crystal  space group  method  average bond length from Na to its 7 closest atoms [Å]
NaLi3C4  Pmm2  DFT-PBE  2.534